Calculated properties

YPdGa2 in Cmcm, (010) surface, ending in Y over 2 Ga / r2SCAN / outward displacement of the outermost Y atoms relative to the slab centre -0.10 Å
YSbS₃ in P2₁/m, #11, N-for-S substitution, crystallographic site 2e at (0.46, 0.25, 0.33), synthesis conditions most favoring the defect / r²SCAN+rVV10 with HSE06 band edges / defect formation energy at the valence band maximum (q = +3) 3.30 eV / defect formation energy at the valence band maximum (q = +2) 2.35 eV / defect formation energy at the valence band maximum (q = +1) 2.48 eV / defect formation energy at the valence band maximum (q = -1) 3.08 eV
SiC in P3m1, #156, vanadium-for-Si substitution, 1b site (1/3, 2/3, 0.6) / r²SCAN with HSE06 band edges / transition level ε(+/0) measured from the VBM 1.52 eV / transition level ε(+/0) measured down from the CBM 1.11 eV / transition level ε(0/-) measured from the VBM 2.28 eV / transition level ε(0/-) measured down from the CBM 0.35 eV; vs measured: SiC (4H, P63mc): defect level below the conduction band = 1.73 eV (single crystal, for V, donor, V4+/V5+, Si site, optical energy, optical admittance spectroscopy), defect level below the conduction band = 0.97 eV (for V, acceptor, substitutional isolated vanadium); SiC (6H, P63mc): defect level above the valence band = 2.4 eV (for V, acceptor); SiC (phase not stated): defect level above the valence band = 1.6 eV (for V, donor, V4+/5+ transition, photo-EPR)
Sr₂Hf₃O₈ in C2/m, #12, Li-for-Sr substitution / HSE06 (remark: further charges may be stable) / transition level ε(+/-) measured from the VBM 0.87 eV / transition level ε(+/-) measured down from the CBM 5.08 eV
ordered ReSe₁.₅S₀.₅ in P1̄, #2 / HSE06 / computed 1L band gap 1.89 eV
CuAlS₂ in P4̄m2, #115, Al on the S site / HSE06 / transition level ε(+/0) measured from the VBM 1.03 eV / transition level ε(+/0) measured down from the CBM 1.72 eV / transition level ε(0/-) measured from the VBM 1.58 eV / transition level ε(0/-) measured down from the CBM 1.17 eV
CaMgSi in Pnma, (100) surface, ending in Ca over Mg, from the bulk band edges / HSE06 / valence band maximum below the vacuum level 2.1 eV
kyawthuite (BiSbO₄), Sb vacancy defect / HSE06 / transition level ε(2-/3-) measured from the VBM 2.03 eV / transition level ε(2-/3-) measured down from the CBM 2.27 eV / transition level ε(3-/5-) measured from the VBM 2.89 eV / transition level ε(3-/5-) measured down from the CBM 1.41 eV
SrAgAsO₄ in Cmcm, #63, (112) surface, outermost layer O, subsurface O / r2SCAN / outward displacement of the outermost O atoms relative to the slab centre -0.74 Å
ordered BaSe₀.₈S₀.₂ in Immm, #71, interstitial S / r²SCAN+rVV10 with HSE06 band edges (remark: further charges may be stable) / transition level ε(2+/0) measured from the VBM 0.19 eV / transition level ε(2+/0) measured down from the CBM 2.65 eV / transition level ε(0/2-) measured from the VBM 2.44 eV / transition level ε(0/2-) measured down from the CBM 0.40 eV
zinc-blende BN, Co diffusing interstitially, charge state 0, unpaired electrons: 1 / r2SCAN / ΔEm for 3D migration 0.86 eV
ordered Hg₀.₅Cd₀.₅Te in Cm, #8 / r²SCAN+rVV10 / computed bandgap energy 0.3 eV
V₃SiC in Cmcm, #63, (001) surface, outermost layer V, subsurface C and, on the other side, outermost layer VSi, subsurface V / r2SCAN / average surface energy of the two slab faces 2.72 J/m^2 / mean surface stress (fxx + fyy)/2 (tension positive) 3.4 N/m
YbCrO₃ in Pnma, #62 / r2SCAN / V/N 11 Å^3/atom
hexagonal GeO₂, pair made of an O vacancy defect and a P-for-Ge substitution / r2SCAN (remark: the host may rearrange around P_Ge(-1)) / E_bind (P_Ge (q = -1) + v_O (q = 0) → (P_Ge-v_O) (q = -1), > 0 is attractive) 0.02 eV
InHf₃N₂ in P6₃/mmc, #194 / r2SCAN / minimum hafnium–nitrogen bond distance d_min 2.25 Å / minimum indium–hafnium bond distance d_min 3.07 Å
beta-Ga2O3 in C2/m, C on O's site next to Cl on O's site / r2SCAN / metastable transition level ε(4+/3+) measured from the VBM 1.05 eV / metastable transition level ε(3+/2+) measured from the VBM 1.29 eV / metastable transition level ε(2+/+) measured from the VBM 0.84 eV / metastable transition level ε(+/0) measured from the VBM 2.66 eV / metastable transition level ε(0/-) measured from the VBM 1.99 eV
CrTaF₆ in I4/mmm, #139, (001) surface, outermost layer F, subsurface CrTaF₄, from the bulk band edges / HSE06 / valence band maximum below the vacuum level 5.0 eV
zinc-blende Ge₀.₅Si₀.₅ in F4̄3m, #216, Cd-for-Ge substitution, Δμ at the growth limit of lowest defect ΔHf / r²SCAN with HSE06 band edges / defect formation energy at the valence band maximum (q = 0) 2.42 eV / defect formation energy at the valence band maximum (q = -1) 2.79 eV / defect formation energy at the valence band maximum (q = -2) 3.63 eV
SrCuSeF in P4/nmm, #129, Cr-for-Cu substitution / HSE06 / transition level ε(+/0) measured from the VBM 0.55 eV / transition level ε(+/0) measured down from the CBM 1.93 eV
Mn₂VBr₆ in C2/m, #12 / r²SCAN+U+rVV10 / net magnetic moment of the monolayer 7 μB per formula unit / layer height h from lowest to highest nucleus 3.05 Å / lattice strain on going from bulk to free-standing monolayer 0.0 % / centre-to-centre layer separation in the crystal 6.25 Å / minimum interatomic separation between neighbouring layers 3.89 Å
BaP₄Te₂ in Pnma, #62, Te vacancy defect, growth environment most conducive to this defect, lattice site 4c (0.44, 0.25, 0.44) / r²SCAN+rVV10 with HSE06 band edges / formation energy with the Fermi level at midgap 0.71 eV
Ce₃In in Pm3̄m, #221, isolated Al impurity / r2SCAN (remark: it replaces In; with a chemical potential of -1.36 eV for the replaced atom) / solution energy relative to the elemental solute -0.85 eV
beta-Ba₂TiO₄, Ba vacancy defect, 4e (0.31, 0.16, 0.07) / r²SCAN with HSE06 band edges (remark: further charges may be stable) / transition level ε(-/2-) measured from the VBM 1.39 eV / transition level ε(-/2-) measured down from the CBM 4.34 eV